DFT results

When HoTaO4 (C2/c) is calculated with r2SCAN, the static dielectric constant ε0 is 18.7.
We ran r2SCAN+rVV10 on monoclinic Ba3 P3 Sn1 (P2₁/c) and found that its static dielectric constant ε0 is 25.4.
We ran r2SCAN on zircon scandium orthovanadate and found that its static dielectric constant ε0 is 17.6.
When monoclinic Ca2 Ga2 Ge1 O7 (P2₁) is calculated with r2SCAN, the static dielectric constant ε0 is 14.1.